Computed values

orthorhombic Ta-Ni-Au compound TaNi2Au in Fmmm, No. 69 by r2SCAN => Debye temperature Θ_D from the average sound velocity 265.2 K
trigonal Pt-Cu-Ag-Bi compound Pt4CuAg3Bi8 in P-3m1, No. 164 by PET-MAD-S 1.6 (machine-learned potential) => Debye temperature Θ_D from the average sound velocity 156.3 K
orthorhombic indium aluminum arsenide InAl2As3 in Pmn21, No. 31 by PET-OMat-S (machine-learned potential) => Debye temperature Θ_D from the average sound velocity 316.8 K
monoclinic ordered Li2Ba0.5Sr0.5O2 in C2/m, No. 12 by PBEsol (remark: doubtful) => Debye temperature Θ_D from the average sound velocity 360.6 K
ScIrGa2 in Cmcm by PBEsol => Debye temperature Θ_D from the average sound velocity 253.4 K
monoclinic Ta-Co-Cu compound Ta2Co3Cu3 in Cm, No. 8 by PBEsol => Debye temperature Θ_D from the average sound velocity 388.5 K
orthorhombic La2 P1 Te1 in Pmmn, No. 59 by r2SCAN => Debye temperature Θ_D from the average sound velocity 263.2 K
tetragonal Ag1 Li2 P1 Se4 in I-42m, No. 121 by PET-OMAD-S (machine-learned potential) => Debye temperature Θ_D from the average sound velocity 188.6 K
monoclinic Lu4 O7 S1 in Cm, No. 8 by HSE06 => Debye temperature Θ_D from the average sound velocity 333.4 K
orthorhombic Ag-Au-Cu compound Ag3Au3Cu in Imm2, No. 44 by PET-OMat-S (machine-learned potential) => Debye temperature Θ_D from the average sound velocity 162.8 K
tetragonal francium indium oxide FrInO2 in I-42d, No. 122 by PBEsol => Debye temperature Θ_D from the average sound velocity 184.3 K
Hf8Al3GaN4 in R-3m by PET-OMat-S (machine-learned potential) => Debye temperature Θ_D from the average sound velocity 352.7 K
trigonal ordered BeHg0.5Zn0.5Te2 in P3m1, No. 156 by PBEsol => Debye temperature Θ_D from the average sound velocity 220.4 K
trigonal silver aluminum gallium sulfide Ag3AlGa2S6 in P31m, No. 157 by HSE06 => Debye temperature Θ_D from the average sound velocity 291.0 K
Cu8GaSiGe in Imm2 by MACE-MPA-0 (machine-learned potential) => Debye temperature Θ_D from the average sound velocity 283.9 K
monoclinic titanium hafnium molybdenum carbide Ti2HfMoC4 in C2/m, No. 12 by PBEsol => Debye temperature Θ_D from the average sound velocity 743.3 K
orthorhombic Al5 As1 Se2 Te2 in Immm, No. 71 by PET-OMAD-S (machine-learned potential) => Debye temperature Θ_D from the average sound velocity 278.4 K
monoclinic Cu-Ni compound Cu2Ni5 in C2/m, No. 12 by MACE-MPA-0 (machine-learned potential) => Debye temperature Θ_D from the average sound velocity 437.8 K
Sc2C3N6 in R32 by PBEsol => Debye temperature Θ_D from the average sound velocity 525.2 K
La3PSe2 in Immm by PBEsol => Debye temperature Θ_D from the average sound velocity 284.5 K
monoclinic indium gallium sulfide InGaS3 in Cc, No. 9 by PET-OMat-S+D3(BJ) (machine-learned potential) => Debye temperature Θ_D from the average sound velocity 251.8 K
monoclinic Al1 Ge4 Pb2 Sn1 Ti8 in C2/m, No. 12 by MACE-MPA-0 (machine-learned potential) => Debye temperature Θ_D from the average sound velocity 221.7 K
CsRb4F5 in C2/m by PBEsol => Debye temperature Θ_D from the average sound velocity 211.6 K
tetragonal ordered Mg0.5Zn0.5Ge0.5Si0.5As2 in I-4, No. 82 by MACE-MPA-0+D3(BJ) (machine-learned potential) => Debye temperature Θ_D from the average sound velocity 271.7 K